TASK predicts that the (010) surface of NaPSe3 in C2/m (7.7 Å film) has an ionization potential (IP) of 4.66 eV.
r²SCAN gives a (110)-oriented surface of francium cadmium iodide (FrCdI3) in C2/m (17.4 Å film) an ionization potential (IP) of 6.21 eV.
HSE06 predicts that a (100)-oriented surface of inverse trirutile WV2O6 (7.0 Å film) (remark: doubtful: the run may have ended in a false, metastable or unconverged electronic or spin state) has an ionization potential (IP) of 6.55 eV.
r2SCAN+D3(BJ) gives a nanosheet of hafnium tin sulfide (Hf3SnS8) in P2/m (2 layers) an ionization potential (IP) of 6.84 eV.
SCAN predicts that a (001)-oriented surface of lithium oxide (Li2O) in P42/mnm (9.2 Å film) has an ionization potential (IP) of 5.12 eV.
PBEsol gives a (010)-oriented surface of strontium tantalum fluoride (SrTaF7) in P21/m (3.6 Å film) an ionization potential (IP) of 8.73 eV.
rVV10 predicts that a nanosheet of nickel bismuth fluoride (NiBi2F8) in C2/m (1 layer) (remark: not the ground state) has an ionization potential (IP) of 7.49 eV.
LDA gives the (11-20) surface of CsICl6 in R-3m (15.0 Å film) an ionization potential (IP) of 7.29 eV.
HSE06 predicts that a (001)-oriented surface of potassium indium bromide (K4InBr5) in I4/m (9.8 Å film) has an ionization potential (IP) of 5.53 eV.
r²SCAN predicts that the (101) surface of CaWO4 in I41/a (4.7 Å film) has an ionization potential (IP) of 7.56 eV.
HSE06+D3 gives a nanosheet of TiSn3S2Se6 in Cm (2 layers) (remark: doubtful) an ionization potential (IP) of 6.47 eV.
r²SCAN predicts that a (100)-oriented surface of mercury phosphide (HgP2) in Pna21 (19.6 Å film) has an ionization potential (IP) of 4.94 eV.
LDA gives a (100)-oriented surface of KHSe3 in P-1 (12.6 Å film) an ionization potential (IP) of 4.87 eV.
r²SCAN predicts that the (110) surface of Li2SiO3 in Cmc21 (9.3 Å film) has an ionization potential (IP) of 5.98 eV.
TASK gives a (110)-oriented surface of magnesium copper phosphide (MgCuP) in F-43m (6.1 Å film) an ionization potential (IP) of 3.60 eV.
MGGAC gives the (110) surface of RhPSe in P213 (8.2 Å film) an ionization potential (IP) of 4.73 eV.
LDA predicts that a nanosheet of WMoS2Se2 in Pmc21 (2 layers) has an ionization potential (IP) of 5.42 eV.
mBEEF predicts that a (100)-oriented surface of Ba2Ca2SbBiS in I4mm (13.0 Å film) has an ionization potential (IP) of 2.86 eV.
HSE06 predicts that a (100)-oriented surface of vanadium aluminum oxide (VAlO3) in P21/m (19.6 Å film) (remark: not the ground state) has an ionization potential (IP) of 6.18 eV.
r2SCAN+D4 gives a nanosheet of In3Ga3Se4Te2 in Cm (1 layer) (remark: doubtful) an ionization potential (IP) of 5.68 eV.
r²SCAN gives a (100)-oriented surface of Ag2ZnSiO4 in I-4 (12.4 Å film) an ionization potential (IP) of 6.47 eV.
PBEsol predicts that a (010)-oriented surface of ordered Cd0.2Zn0.8Te in Cm (8.7 Å film) has an ionization potential (IP) of 5.21 eV.
PBEsol+D3(BJ) gives a (100)-oriented surface of GaAl2AsSb2 in I-4m2 (4.2 Å film) an ionization potential (IP) of 5.04 eV.
r²SCAN gives a (100)-oriented surface of ordered In0.5Al0.5S in I4/mcm (7.8 Å film) an ionization potential (IP) of 5.16 eV.
LDA gives a nanosheet of ordered GeSe0.5Te0.5 (remark: doubtful) an ionization potential (IP) of 4.24 eV.
HSE06 predicts that a (11-20)-oriented surface of TiMo2SiC4 in P3m1 (8.3 Å film) (remark: doubtful: this k-mesh is coarse for a metal) has an ionization potential (IP) of 4.36 eV.
mBEEF predicts that a (110)-oriented surface of strontium vanadium oxide (Sr2V2O7) in C2/m (17.6 Å film) has an ionization potential (IP) of 6.66 eV.
PBEsol predicts that the (100) surface of FrCuO2 in Cmcm (8.2 Å film) has an ionization potential (IP) of 3.67 eV.
LDA gives the (0001) surface of hexagonal LaBr3 in P63/m (15.6 Å film) an ionization potential (IP) of 6.84 eV.
PBEsol predicts that a nanosheet of cadmium zinc selenide (CdZn2Se3) has an ionization potential (IP) of 5.94 eV.
HSE06 predicts that a (100)-oriented surface of ZrTiAs2Te2 in Imm2 (3.6 Å film) has an ionization potential (IP) of 4.71 eV.
HSE06 predicts that a (001)-oriented surface of cadmium hafnium fluoride (CdHfF6) in Fm-3m (8.4 Å film) has an ionization potential (IP) of 11.44 eV.